SevenNet-l3i5+D3(BJ) (machine-learned potential) predicts that In2Se2S3 [C2/m] has a bulk modulus of 22 GPa.
SevenNet-0 (machine-learned potential) gives CoCuAl2 [Fm-3m] a bulk modulus of 149 GPa.
SevenNet-l3i5 (machine-learned potential) predicts that CsCd2BO3Cl2 [R32] has a bulk modulus of 21 GPa.
PBEsol predicts that Be2CuGaSe4 [I-42m] has a bulk modulus of 76 GPa.
PET-OMAD-S (machine-learned potential) predicts that Mg2CdZn2Te5 [I-4m2] has a bulk modulus of 40 GPa.
PET-OMAD-S (machine-learned potential) gives Ag3AuS2 [Ibam] (remark: doubtful: it relaxed to a cell whose proportions differ from the given one's by over 8%) a bulk modulus of 54 GPa.
PBEsol predicts that CaZnP [C2/m] has a bulk modulus of 63 GPa.
SevenNet-l3i5+D3(BJ) (machine-learned potential) predicts that Cs2PdSe2 [Immm] has a bulk modulus of 27 GPa.
SOGGA11 gives Sr2GaGeN [P21/m] a bulk modulus of 41 GPa.
PET-OMat-S (machine-learned potential) gives Ni2InSnBi2 [P42/mcm] a bulk modulus of 72 GPa.
r²SCAN predicts that LaAuIn3 [Fmm2] has a bulk modulus of 72 GPa.
r²SCAN gives YScO3 [Pmn21] (remark: doubtful) a bulk modulus of 158 GPa.
PBEsol gives Rh2Ni [Pmmn] a bulk modulus of 266 GPa.
r²SCAN gives Rb2In2As2O [C2/m] a bulk modulus of 29 GPa.
EAM (force field) predicts that Ni5Cu6 [C2/m] has a bulk modulus of 153 GPa.
MACE-MPA-0 (machine-learned potential) predicts that ZrCoSi [P4/nmm] has a bulk modulus of 172 GPa.